[LC-ωPBE] rock-salt MgSe [Fm-3m, No. 225], Sn substituting for Mg, 1 in 27: computed widest DOS gap near the Fermi level EF = 6.660 eV, computed highest occupied to lowest unoccupied eigenvalue gap = 6.660 eV [experimental value: undoped MgSe (zinc blende, F-43m): band gap 4.05 eV (300 K)]
[DFT (PBEsol)] chalcopyrite AlCuS2 [I-42d, No. 122], Zr substituting for Al, 1 in 10: computed widest DOS gap near the Fermi level EF = 1.399 eV, computed highest occupied to lowest unoccupied eigenvalue gap = 0.281 eV [experimental value: undoped AlCuS2 (chalcopyrite, I-42d): band gap 3.5 eV (298 K)]